Computed values

RPBE on r2SCAN geometries gives the recoil ejection of F from the surface of (110) face of silicon with F at a coverage of 0.8 nm⁻² substituting for H in an original termination of one H per outermost atom (kick along the outward normal to the F atom, which has 1 F-Si bond to the surface and is outermost, 1.25 nm² cell at 0 K) (remark: the same calculation in r2SCAN missed its lab check on differences between elements' cohesive energies) a frozen-atom removal energy (to take neutral F far away with every atom frozen) of 5.57 eV.

DD-r2SCAN predicts that Li on Zn's site next to N on O's site in InGaZnO4 in P2/m (with its cations ordered, on the O site with 2 Ga + 2 Zn neighbours at a mean 2.03 Å, net spin 1 μB at charge -1 and 0 μB at charge -2) (remark: the pair isn't bound at some charges; such values missed their lab check) has a relaxation energy (charge -1, from the geometry of charge -2) of 1.70 eV, a Huang Rhys factor (charge -1, from the geometry of charge -2) of 77, an effective phonon energy (charge -1, along the -1/-2 configuration coordinate) of 19 meV, a relaxation energy (charge -2, from the geometry of charge -1) of 1.24 eV, a Huang Rhys factor (charge -2, from the geometry of charge -1) of 50 and an effective phonon energy (charge -2, along the -1/-2 configuration coordinate) of 21 meV.

harmonic transition-state theory on RPBE//rev-vdW-DF2 gives RhCl3* → RhCl2* + Cl* on Rh-precovered Al/Rh-terminated RhAl(110) (15.8 Rh/nm²) (1.01 nm² cell) (remark: the surface itself rearranges; it may split as it lands; may be too fast, as any rise to the separated fragments isn't counted) a log10 of the forward rate constant in s⁻¹ (200 °C) of 11.9, a log10 of the forward rate constant in s⁻¹ (300 °C) of 12.1 and a log10 of the forward rate constant in s⁻¹ (400 °C) of 12.2.

LC-ωPBE-D3(BJ)/SMD//B3LYP-D4 predicts that the aqueous reaction Si(OH)2F-OH + H2PO4⁻ (Si–O bond scission) (3 further explicit waters, etchant at 1 mol/L, associative path) (remark: this method missed its lab check) has a Gibbs energy barrier at 25 °C (largest rise from the reactants or any minimum reached first) of 27.1 kJ/mol and a log10 of the Eyring rate per bond in s⁻¹ (25 °C, 1 mol/L of etchant) of 8.0.

optB86b-vdW on r2SCAN geometries predicts that vacancy-mediated Mo diffusion in Al3Ni2 in No. 164 (on Al's site, paired with a vacancy of Al) (remark: not checked against measurements; a lower resting form in this method isn't counted) has a solute-vacancy binding energy (positive if they attract) of 0.13 eV.

binary-encounter-Bethe (BEB) theory on G0W0 levels//ωB97X-D3(BJ) gives gaseous Fe(dmbd) (name: (2,3-dimethylbutadiene)iron) (remark: not checked against measurements) a peak total electron-impact ionization cross section of 21.1 Å² and an electron energy at the peak of the ionization cross section of 76 eV.

r2SCAN with a full core hole gives an O atom (neighbours Ga at 1.86 Å (which has 4 O), Zn at 2.10 Å (4 O), Zn at 2.19 Å (4 O), In at 2.19 Å (5 O); 2.37 Å from the defect) at an O vacancy (charge 0; the missing O was bonded to 2 In, 1 Ga and 1 Zn; nearest metals In at 1.9 Å, In at 2.2 Å, Ga at 2.4 Å, Zn at 3.0 Å and Zn at 3.4 Å) in amorphous multicomponent oxide with In, Ga and Zn cations in a mole ratio of 2:1:3 (1 eV broadening, energy scale calibrated to ZnO's measured peak) (remark: such values missed their lab check; a learned potential made the glass; includes a lasting rearrangement of the glass) an onset of the O K-edge absorption (where the cross-section reaches 0.25 Mb) of 531.63 eV, a centroid of the O K-edge absorption (over 528 to 548 eV) of 538.46 eV, a peak energy of the O K-edge absorption (1st of 3 peaks) of 534.7 eV, a peak energy of the O K-edge absorption (2nd of 3 peaks) of 539.9 eV and a peak energy of the O K-edge absorption (3rd of 3 peaks) of 546.0 eV.

collision-limit rate theory on PW6B95-D3(BJ)//ωB97X-D3(BJ) gives the reaction of HfHCl3 with H2 to form HfH2Cl2 and HCl in the gas phase (remark: the same calculation in ωB97M-V missed its lab check on rates; no saddle was found, and the real rate may be far lower) a log10 of an upper bound on the rate constant in cm³ molecule⁻¹ s⁻¹ (100 °C, high-pressure limit) of -36.2, a log10 of an upper bound on the rate constant in cm³ molecule⁻¹ s⁻¹ (200 °C, high-pressure limit) of -30.1, a log10 of an upper bound on the rate constant in cm³ molecule⁻¹ s⁻¹ (300 °C, high-pressure limit) of -26.2 and a log10 of an upper bound on the rate constant in cm³ molecule⁻¹ s⁻¹ (400 °C, high-pressure limit) of -23.4.

rev-vdW-DF2//r2SCAN+rVV10 predicts that the reaction SnH3* + F* → Sn vacancy + SnH3F(g) at a top Sn atom (originally bonded to 6 F) on SnF4 surface with (001) orientation (1.65 nm² cell) (remark: not checked against measurements; a state may be metastable) has a desorption energy of the etch product of 2.84 eV.

r2SCAN+rVV10 + harmonic transition-state theory on rescaled r2SCAN geometries and vibrations gives He migration by the interstitial mechanism in RuO2 in P42/mnm (in the slowest direction, within the (001) plane) (remark: not checked against measurements; run without spin, though r2SCAN would give the crystal moments; rough, as the barrier is comparable to kT) a log10 of the diffusivity in m²/s (100 °C) of -28.3, a log10 of the diffusivity in m²/s (400 °C) of -18.6, a log10 of the diffusivity in m²/s (800 °C) of -14.2, an activation energy of diffusion (Arrhenius slope at 400 °C) of 1.60 eV and a log10 of the diffusion prefactor D0 in m²/s (400 °C) of -6.7.

HSE06 on r2SCAN geometries predicts that the metal with the most spin at an O vacancy (charge +1) in amorphous form of Ga2O3 (remark: not checked against measurements; a learned potential made the glass; this method's Ga and In couplings were 30 to 70% too small in two measured radicals; the isotropic part lacks core polarization; such forms are almost never the stable ones; some sites may ionize in a larger cell; some sites aren't minima in HSE06) has an isotropic ⁶⁹Ga hyperfine coupling (mean over 36 sites where that is Ga) of 2703 MHz, an isotropic ⁶⁹Ga hyperfine coupling (lowest of 36 sites where that is Ga) of 991 MHz, an isotropic ⁶⁹Ga hyperfine coupling (highest of 36 sites where that is Ga) of 5423 MHz, a scatter (1σ) of the isotropic ⁶⁹Ga hyperfine coupling (over 36 sites where that is Ga) of 1079 MHz and an isotropic ⁶⁹Ga hyperfine coupling (mean over the 9 sites where it's bonded to 4 O) of 1918 MHz.

r2SCAN+rVV10 on rescaled PBEsol geometries predicts that the step edge parallel to [010] between (100) terraces of Pt in No. 225 (unreconstructed, one layer high, from the vicinal (401) surface with terraces 7.8 Å wide) (remark: this method missed its lab check) has a step formation energy per period of 236 meV and a step formation energy per length of 59.9 meV/Å.

r2SCAN meta-GGA gives V_O + N near the interface of a-HfO2 on a-SiO2 (1.2 Å into the amorphous HfO2 from interface 1) (remark: one site in one model; shallow levels aren't counted; the passivant doesn't stay bonded at the defect; includes a wider rearrangement of the stack; a more oxidized form may be more stable) a stable charge with the Fermi level at the VBM of amorphous HfO2 of 5 e and a stable charge with the Fermi level at the CBM of amorphous HfO2 of -1 e.

LAK on r2SCAN geometries predicts that a Zn atom (bonded to 4 O; to 5 O without the defect; 3.73 Å from the defect) at interstitial H (charge +1; as a hydroxyl; nearest metals In at 2.6 Å, In at 2.7 Å, In at 2.7 Å, Zn at 2.9 Å and Ga at 2.9 Å) in amorphous multicomponent oxide with In, Ga and Zn cations in a mole ratio of 5:1:6 (remark: such values missed their lab check; a learned potential made the glass; includes a lasting rearrangement of the glass) has a quadrupole coupling C_Q of ⁶⁷Zn of 24.5 MHz.

r2SCAN+rVV10//rev-vdW-DF2 gives SiH2I2(ads) → SiHI2(ads) + H(ads) on NiSi2(111) (Si termination, Si precoverage 15.6 nm⁻²) (1.15 nm² cell) (remark: the same calculation in rev-vdW-DF2 missed its lab check on clean surfaces' barriers; a lower path, on which other bonds change too, may exist; only an estimate, as no saddle converged; it binds differently on the clean surface) an energy of the transition state less that on the clean surface, both relative to the gas of -0.12 eV.

HSE06 hybrid DFT gives a nitrogen dangling bond with two Si neighbours and one Ga neighbour plus an added H atom, near the interface of Si3N4 grown on the polar faces of Al0.25Ga0.75N (1.4 Å into the amorphous Si3N4 from interface 1, the metal face, (0001), of Al0.25Ga0.75N against Si3N4) (remark: one site in one model; the defect moves or rebonds away from this site) a net spin moment (charge state +2) of 0.00 μB.

r2SCAN meta-GGA predicts that an O atom (bonded to 1 In and 2 Ga; 2.16 Å from the defect) at interstitial H (charge +1; as a hydroxyl; nearest metals Ga at 2.3 Å, In at 2.6 Å, Ga at 2.7 Å, In at 2.9 Å and In at 2.9 Å) in a-InGaO (In:Ga = 1:5) (remark: not checked against measurements; a learned potential made the glass; without the cell's charged background, about 0.2 eV higher per unit of positive charge; with the core hole its sign may differ) has an initial-state O 1s binding-energy shift (relative to its element's mean in the defect-free film) of 0.35 eV and an initial-state O 1s binding-energy shift (relative to the same atom without the defect) of 0.20 eV.

r2SCAN ΔSCF on r2SCAN+rVV10 geometries predicts that a C atom (in C3H7O; bonded to 3 H and C; one of 2 alike) of reacted iPrOH (split into C3H7O (on Zn) and H (on O)) on hydroxylated w-ZnO(0001) with a bridging OH coverage of 5.6 nm⁻² (coverage 0.92 per nm²) (remark: not checked against measurements; the slab has an unscreened polarization field; other products may be lower) has a core-level C 1s binding-energy shift (relative to C bonded to 3 H and C in gaseous iPrOH, a mean over 2 such atoms) of -2.47 eV, an initial-state part of the C 1s shift (relative to C bonded to 3 H and C in gaseous iPrOH, a mean over 2 such atoms) of -0.98 eV and a final-state (screening) part of the C 1s shift (relative to C bonded to 3 H and C in gaseous iPrOH, a mean over 2 such atoms) of -1.49 eV.

HSE06 hybrid DFT gives an Au atom occupying a Ti lattice site in rutile O2Ti in No. 136 (remark: spin-orbit coupling matters here, and is left out; less sure for a partly filled d or f shell; a charge may not be stable; the host's gap is unsure) a transition level above valence band (-1/-2) of 2.31 eV, a transition level below conduction band (-1/-2) of 1.11 eV, a transition level above valence band (-2/-3) of 2.55 eV and a transition level below conduction band (-2/-3) of 0.87 eV.

PBEsol ΔSCF on r2SCAN+rVV10 geometries gives a C atom (bonded to 3 H and C; 1.9 Å above the adsorbate-free surface's top heavy atom) of intact adsorbed ZnEt2 on fluorinated monoclinic HfO2(-111), with 18.3 F per nm² (coverage 0.76 per nm²) (remark: not checked against measurements; the surface is metastable, as it has a lower form; a bond of the surface opens) a core-level C 1s binding-energy shift (relative to C bonded to 3 H and C in gaseous ZnEt2) of -0.56 eV.

HSE06 ΔSCF on r2SCAN+rVV10 geometries predicts that a Cl atom (bonded to Si, and to Ga of the surface; Cl-Si 2.48 Å, Cl-surface Ga 2.31 Å) of intact adsorbed Si2Cl6 on pristine GaN (10-10) facet (coverage 1.01 per nm²) (remark: not checked against measurements; partly dissociated, with a bond stretched by over 18%; at best metastable, as a reacted form is lower) has a core-level Cl 2p3/2 binding-energy shift (relative to Cl bonded to Si in gaseous Si2Cl6) of -2.50 eV.

G0W0@ωB97X-D3(BJ)//ωB97X-D3(BJ) gives gaseous Mo(NtBu)Cl (name: (tert-butylimido)chloromolybdenum) (remark: not checked against measurements) a binding energy of occupied level 13 (counted from the highest, with levels of like energy grouped) of 15.9 eV, a binding energy of occupied level 14 (counted from the highest, with levels of like energy grouped) of 18.1 eV, a binding energy of occupied level 15 (counted from the highest, with levels of like energy grouped) of 22.7 eV, a binding energy of occupied level 16 (counted from the highest, with levels of like energy grouped) of 23.2 eV, a binding energy of occupied level 17 (counted from the highest, with levels of like energy grouped) of 23.8 eV and a binding energy of occupied level 18 (counted from the highest, with levels of like energy grouped) of 27.1 eV.

r2SCAN meta-GGA gives ZrO2 in the polar orthorhombic phase (space group Pca2_1, No. 29) with uncompensated V_O on 3.12% of O sites (clamped to the polar phase's (111) plane at -2% biaxial strain, in its own lowest orientation, Zr32O62 cell) (remark: not checked against measurements) a calculated band gap (counting any defect levels) of 1.6 eV.

r2SCAN+rVV10 predicts that the reaction PH3(g) → PH2* + H* (dissociative adsorption; PH2 goes to the Al adatom and H to the N rest atom) at an adatom and the nearest rest atom (bare Al and bare N) on AlN (000-1) surface, 2×2, Al adatoms, otherwise adsorbate-free (1.00 nm² cell) has a zero-point correction to the adsorption energy before reaction of 0.07 eV and a zero-point correction to the reaction energy (from the separated reactants to the product) of 0.12 eV.